[LAK on r2SCAN geometries] amorphous Ga-Zn-O with Ga:Zn = 5:1, Ga atom (bonded to 4 O; 3.62 Å from the defect) at interstitial H (charge -1; as H on metal; nearest metals Ga at 1.6 Å, Ga at 2.7 Å, Ga at 3.2 Å, Ga at 3.2 Å and Zn at 3.4 Å) (remark: such values missed their lab check; a learned potential made the glass; usually not the lowest form at this charge; includes a lasting rearrangement of the glass): quadrupole coupling C_Q of ⁷¹Ga = 18.9 MHz
[r2SCAN] amorphous In-Ga-O with In:Ga = 1:5, Ga atom (bonded to 5 O at 1.88 to 2.00 Å) (the lower in coupling of 2 such), defect-free, quenched sample 5 (remark: such values missed their lab check; a learned potential made the glass): quadrupole coupling C_Q of ⁷¹Ga = 10.1 MHz, field-gradient asymmetry η = 0.68
[r2SCAN] amorphous Ga-Zn-O with Ga:Zn = 2:1, Ga atom (bonded to 4 O; 3.20 Å from the defect) at an O vacancy (charge +2; the missing O was bonded to 2 Ga and 1 Zn; nearest metals Zn at 2.6 Å, Zn at 3.0 Å, Ga at 3.1 Å, Ga at 3.2 Å and Ga at 3.6 Å) (remark: such values missed their lab check; a learned potential made the glass): quadrupole coupling C_Q of ⁷¹Ga = 14.9 MHz, field-gradient asymmetry η = 0.55
[HSE06 on r2SCAN geometries] amorphous Ga-Zn-O with Ga:Zn = 1:1, Ga atom (bonded to 4 O; 2.81 Å from the defect) at interstitial H (charge -1; as a hydroxyl; nearest metals Zn at 2.4 Å, Zn at 2.5 Å, Ga at 2.6 Å, Ga at 2.8 Å and Zn at 3.0 Å) (remark: such values missed their lab check; a learned potential made the glass; metals trap two of the electrons; includes a lasting rearrangement of the glass): quadrupole coupling C_Q of ⁷¹Ga = 6.6 MHz
[r2SCAN] amorphous In-Ga-Zn oxide (In:Ga:Zn = 2:3:1), Ga atom (neighbours O at 1.81, 1.87 and 1.89 Å; H at 1.61 Å; nearest metal Zn at 3.01 Å; 1.61 Å from the defect) at an O vacancy holding one H (charge +1; as H on metal; the missing O was bonded to 2 In, 1 Ga and 1 Zn; nearest metals Ga at 2.1 Å, In at 2.2 Å, Zn at 2.3 Å, In at 2.9 Å and Ga at 3.5 Å) (remark: such values missed their lab check; a learned potential made the glass): quadrupole coupling C_Q of ⁷¹Ga = 21.6 MHz, field-gradient asymmetry η = 0.59
[r2SCAN] low-density non-crystalline InGaZnO4 (mass density 5.24 g/cm³), Ga atom (bonded to 3 O and 1 H; to 4 O without the defect; 1.43 Å from the defect) at an O vacancy with one H 2.1 Å away (charge -1; as H on metal; the missing O was bonded to 2 Ga and 1 Zn; the metals nearest to the vacant site are Ga at 1.4 Å, Ga at 1.4 Å, Zn at 1.9 Å, Ga at 3.8 Å and In at 3.8 Å) (remark: such values missed their lab check; a learned potential made the glass; metals trap two of the electrons, and in HSE06 such forms are almost never as stable as charge +1): quadrupole coupling C_Q of ⁷¹Ga = -10.9 MHz, field-gradient asymmetry η = 0.21
[r2SCAN] amorphous In-Ga-Zn-O (In:Ga:Zn = 1:2:1), Ga atom (bonded to 4 O; 3.97 Å from the defect) at an O vacancy (charge 0; the missing O was bonded to 1 In and 2 Ga; nearest metals Ga at 1.6 Å, In at 1.9 Å, Ga at 2.4 Å, Zn at 2.8 Å and In at 3.6 Å) (remark: such values missed their lab check; a learned potential made the glass): quadrupole coupling C_Q of ⁷¹Ga = -17.8 MHz, field-gradient asymmetry η = 0.69
[HSE06 on r2SCAN geometries] amorphous In-Ga-O with In:Ga = 1:2, Ga atom (bonded to 5 O; to 4 O without the defect; 2.71 Å from the defect) at an O vacancy holding two H (charge +2; as one H on metal and a hydroxyl; the missing O was bonded to 3 Ga; nearest metals Ga at 1.8 Å, Ga at 2.3 Å, Ga at 2.7 Å, Ga at 3.0 Å and Ga at 3.0 Å) (remark: such values missed their lab check; a learned potential made the glass): quadrupole coupling C_Q of ⁷¹Ga = 20.1 MHz
[r2SCAN] Ga2O3 with an amorphous structure, Ga atom (bonded to 5 O and 1 H; to 5 O without the defect; 2.15 Å from the defect) at interstitial H (charge -1; as H on metal; nearest metals Ga at 1.5 Å, Ga at 2.2 Å, Ga at 2.7 Å, Ga at 2.8 Å and Ga at 2.9 Å) (remark: such values missed their lab check; a learned potential made the glass; usually not the lowest form at this charge): quadrupole coupling C_Q of ⁷¹Ga = -12.2 MHz, field-gradient asymmetry η = 0.60
[HSE06 on r2SCAN geometries] amorphous In-Ga-O with In:Ga = 2:1, Ga atom (bonded to 5 O; 3.60 Å from the defect) at an O vacancy (charge +2; the missing O was bonded to 2 In and 1 Ga; nearest metals Ga at 2.0 Å, In at 2.0 Å, In at 2.5 Å, In at 3.4 Å and In at 3.4 Å) (remark: such values missed their lab check; a learned potential made the glass): quadrupole coupling C_Q of ⁷¹Ga = 15.3 MHz
[HSE06 on r2SCAN geometries] amorphous In-Ga-Zn-O (In:Ga:Zn = 1:4:1), Ga atom (bonded to 5 O; 3.44 Å from the defect) at an O vacancy (charge +2; the missing O was bonded to 1 In and 2 Ga; nearest metals Ga at 2.6 Å, In at 2.6 Å, Ga at 2.8 Å, Ga at 3.0 Å and Ga at 3.2 Å) (remark: such values missed their lab check; a learned potential made the glass; the sign means little, as η is near 1): quadrupole coupling C_Q of ⁷¹Ga = -16.0 MHz
[HSE06 on r2SCAN geometries] amorphous In-Ga-Zn-O (In:Ga:Zn = 2:1:3), Ga atom (with a share of the trapped electrons; neighbours O at 1.87, 1.88 and 1.92 Å; nearest metal Zn at 2.39 Å; 3.56 Å from the defect) at an O vacancy holding one H (charge -1; as H on metal; the missing O was bonded to 1 In and 3 Zn; nearest metals Zn at 2.0 Å, Zn at 2.2 Å, In at 2.2 Å, Zn at 2.4 Å and Zn at 3.2 Å) (remark: such values missed their lab check; a learned potential made the glass; it may ionize in a larger cell; metals trap two of the electrons, and in HSE06 such forms are almost never as stable as charge +1): quadrupole coupling C_Q of ⁷¹Ga = -17.7 MHz, field-gradient asymmetry η = 0.28
[r2SCAN] amorphous In-Ga-O with In:Ga = 1:1, Ga atom (bonded to 4 O; to 5 O without the defect; 2.28 Å from the defect) at an O vacancy holding two H (charge +2; as one H on metal and a hydroxyl; the missing O was bonded to 2 In and 2 Ga; nearest metals Ga at 2.0 Å, In at 2.3 Å, Ga at 2.3 Å, In at 3.0 Å and In at 3.3 Å) (remark: such values missed their lab check; a learned potential made the glass; the sign means little, as η is near 1): quadrupole coupling C_Q of ⁷¹Ga = 18.0 MHz, field-gradient asymmetry η = 0.99
[LAK on r2SCAN geometries] amorphous In-Ga-Zn oxide (In:Ga:Zn = 3:2:1), Ga atom (with a share of the trapped electrons; neighbours O at 1.89, 1.90 and 1.90 Å; nearest metal Zn at 2.65 Å; 2.68 Å from the defect) at interstitial H (charge -1; as a hydroxyl; nearest metals In at 2.6 Å, In at 2.6 Å, Ga at 2.7 Å, In at 2.7 Å and Ga at 3.0 Å) (remark: such values missed their lab check; a learned potential made the glass; it may ionize in a larger cell; metals trap two of the electrons, and in HSE06 such forms are almost never as stable as charge +1): quadrupole coupling C_Q of ⁷¹Ga = -10.1 MHz, field-gradient asymmetry η = 0.10
[LAK on r2SCAN geometries] amorphous In-Ga-Zn-O (In:Ga:Zn = 1:3:6), Ga atom (bonded to 4 O; 3.75 Å from the defect) at an O vacancy holding one H (charge +1; as H on metal; the missing O was bonded to 4 Zn; nearest metals Zn at 2.0 Å, Zn at 2.0 Å, Zn at 2.9 Å, Zn at 2.9 Å and Zn at 3.3 Å) (remark: such values missed their lab check; a learned potential made the glass): quadrupole coupling C_Q of ⁷¹Ga = 18.5 MHz
[HSE06 on r2SCAN geometries] amorphous In-Ga-Zn-O (In:Ga:Zn = 1:3:2), Ga atom (bonded to 4 O; 2.64 Å from the defect) at an O vacancy (charge +2; the missing O was bonded to 2 Ga and 1 Zn; nearest metals Ga at 1.9 Å, Zn at 2.1 Å, Ga at 2.6 Å, Ga at 3.2 Å and Zn at 3.3 Å) (remark: such values missed their lab check; a learned potential made the glass): quadrupole coupling C_Q of ⁷¹Ga = -15.4 MHz